First-principles data

| Crystal | System | Theory | Remark | Result |
|---|---|---|---|---|
| amorphous SiO2 with 1.4 free OH per nm² | ligand transfer O* + Htfac → O-H* + tfac* (tfac = trifluoroacetylacetonate), which hands tfac to a top Si atom (originally bonded to 4 O), in-plane supercell area: 1.45 nm2 | RPBE//r²SCAN+rVV10 | not checked against measurements; one patch of a glass that a learned potential made; the site is in a strained three-membered ring; the surface is metastable, as it has a lower form | E(TS) − E(adsorbed state) 1.00 eV; transition state energy with respect to the separated reactants 1.18 eV; overall activation barrier (maximum energy increase from any state to a subsequent one) 1.18 eV |
| Cl-terminated Si(100)-(2×1), one Cl per dimer atom | etch step (*Si)SiCl3 + HCl(g) → *SiH + SiCl4(g) (HCl breaking the last Si-Si back bond; once the site has reacted with 2 HCl), in-plane supercell area: 1.18 nm2 | RPBE//r²SCAN+rVV10 | r2SCAN+rVV10 missed its lab check on barriers; a higher saddle may lie on the way; a lower path may exist; includes the strain of a crowded layer; other bonds change too | E(TS) − E(adsorbed state) 2.17 eV; transition state energy with respect to the separated reactants 2.25 eV; barrier for the reverse step, starting from the adsorbed products 4.79 eV; overall barrier including desorption (largest rise from any state to a later one) 2.25 eV |